When a (11-20)-oriented surface of Hg2SeTe (R3m, rhombohedral) (11.2 Å slab) is calculated with GGA-PBE, the ionization potential is 5.01 eV.
When a (11-20)-oriented surface of Cd4RbAs3 (R-3m, rhombohedral) (4.5 Å slab) is calculated with GGA-PBE, the ionization potential is 3.87 eV.